Calculated properties

formula  symmetry  system  method  remark  surface energy σ [J m-2]
SnSeTe  Pnma  (010) face, 8.0 Å thin film  MS-B86bl  doubtful: it includes the strain energy of another functional's geometry  0.17
VMgGe  P4/nmm  (100) face, 3.8 Å thin film  DFT (PBEsol)  -  1.61